DFT results

Compound, Space group, Case, Functional, Remark, "ΔEB(La 3d) w.r.t. perfect bulk (initial-state approx., 1 atom, 4.6 Å from defect center) [eV]"
hexagonal lanthana, P-3m1, "Y–H defect pair (Y_{La}–H_{i}), charge state +1", DFT-r2SCAN, "such values missed their lab check, which had only other elements", 0.12